[rVV10] MoWTi2Te8 (No. 187), point defect V_Mo[0], 48-atom supercell, elemental reference states: formation energy = 2.6 eV
[r2SCAN+rVV10] CrCdF6 (No. 148): maximum atom-resolved spin moment = 1.723 μ_B
[N12] Sn2S3Te, point defect Bi_Sn (next to 4 S and 2 Te) in a sheet, sublattice concentration 1/12: vacuum work function = 5.7 eV
[vdW-DF3-opt2] ZrTeSe (No. 8): DOS near E_F (about ±0.4 eV) = 0.344 states/eV per atom, alloy formation enthalpy from the C2/m parent compounds ZrTe2 and ZrSe2 = 29.28 meV/atom
[PBEsol] AgCr2S4(001) (No. 12), thickness t = 5.3 Å: DOS near E_F (about ±0.2 eV) = 0.701 states/eV per atom, degree of spin polarisation around E_F = -16.31 %
[r2SCAN] Ag4Zn4Pt (No. 8) (remark: doubtful: the cells may differ in a second way, such as a distortion that only some of them made, so their differences needn't come from the stated change): DOS near E_F (about ±0.4 eV) = 0.266 states/eV per atom
[r2SCAN+D3(BJ)] MoNbS3Se (No. 8), freestanding sheet, 1L nanosheet: total magnetic moment per atom = 0.0 Bohr magnetons per atom
[rMS-RPBEl] Rh9WSc2 (No. 123), point defect Mo_W, sublattice concentration 1/4 (remark: doubtful: it includes the strain energy of another functional's geometry): energy of substitution = 0.2 eV
[HISS] Sn2VBaF8(010) (No. 2), thickness t = 11.0 Å: maximum atom-resolved spin moment = 2.389 μ_B
[r2SCAN] ScYSe2O6F2 (No. 6): conduction-band effective mass = 2.25 m0
[r2SCAN] Pt4TiSe8Te2 (No. 156): DOS near E_F (about ±0.4 eV) = 0.301 states/eV per atom, degree of spin polarisation around E_F = 8.81 %, maximum atom-resolved spin moment = 0.110 μ_B
[r2SCAN] InZnPd2 (No. 123), point defect Mg_In, sublattice concentration 1/8: energy of substitution = -0.7 eV
[PBEsol] InScN2 (No. 115), point defect V_Sc[0], 32-atom supercell, elemental reference states: formation energy = 10.2 eV
[r2SCAN] ZnSnPSb (I212121), In substituting for Sn, 1 in 8: a = 5.924 Å, b-axis lattice constant = 5.942 Å, unit cell dimension c = 12.15 Å, doped-site bond distance d_avg, averaged over the 4 nearest neighbours = 2.697 Å, relative change in mean atomic volume = -0.342 %
[HSE06] Al4Ni2ScCa (No. 38), point defect Na_Ca, sublattice concentration 1/4: energy of substitution = 1.2 eV
[PBEsol] Zr4Ca3SrN8 (No. 12) (remark: doubtful: the cell and its end members may not have kept one structure): alloy formation enthalpy from the Imma parent compounds CaZrN2 and SrZrN2 = 28.68 meV/atom